DFT results

crystal, method, result
Mo Σ5(310) GB with interstitial S (site 1) and substitutional Cl (large-volume site), PET-MAD (a learned potential), segregation energy normalised per defect -2.32 eV; grain boundary excess energy -3.09 J m-2; grain boundary excess volume 1.90 Å
"a (10-14) grain boundary in Ru, second form, with S for its roomy atom and S for its tight atom", PET-MAD (a learned potential), segregation energy normalised per defect -1.01 eV; grain boundary excess energy 0.429 J m-2; grain boundary excess volume 0.914 Å
Σ5(210) Cu GB interstitially co-doped with S at position 1 and O at position 2, PET-MAD (a learned potential), segregation energy normalised per defect -0.957 eV; grain boundary excess energy -1.18 J m-2; grain boundary excess volume 2.80 Å
"a (20-23) grain boundary in Ru, second form, with its tight atom taken out, in a 3-fold cell", PET-MAD (a learned potential), segregation energy normalised per defect -0.874 eV; grain boundary excess energy 1.90 J m-2; grain boundary excess volume 0.251 Å
Cu Σ3(110) twist GB with one vacancy at the expanded site and one at the compressed site, PET-MAD (a learned potential), segregation energy normalised per defect -0.685 eV; grain boundary excess energy 1.36 J m-2; grain boundary excess volume 0.433 Å
a Σ7(123) grain boundary in Cu with S in hole 1 and S for its tight atom, PET-MAD (a learned potential), segregation energy normalised per defect -0.964 eV; grain boundary excess volume 1.63 Å
Ir Σ3(111) GB with interstitial C at site 1, "r2SCAN (relaxing)", segregation energy normalised per defect -0.335 eV; grain boundary excess energy -0.65 J m-2; grain boundary excess volume 0.909 Å
a (20-23) grain boundary in Ru with S in hole 1 and O in hole 2 and O for its tight atom, PET-MAD (a learned potential), segregation energy normalised per defect -1.35 eV; grain boundary excess energy -0.634 J m-2; grain boundary excess volume 1.03 Å
Σ = 3 (111) boundary in iridium with one F_Ir per 2× cell at the site of large free volume, PET-MAD (a learned potential), segregation energy normalised per defect -1.07 eV; grain boundary excess volume 1.01 Å
Mo Σ3(111) GB with interstitial O at site 1, PET-MAD (a learned potential), segregation energy normalised per defect -2.36 eV; grain boundary excess volume 0.385 Å
Mo Σ27(552) GB with B segregated to interstitial position 1, PET-MAD (a learned potential), segregation energy normalised per defect -2.48 eV; grain boundary excess energy 0.889 J m-2; grain boundary excess volume 0.327 Å
Ir Σ3(111) GB with interstitial H at site 1, "r2SCAN (relaxing)", segregation energy normalised per defect -0.428 eV; grain boundary excess energy -0.882 J m-2; grain boundary excess volume 0.551 Å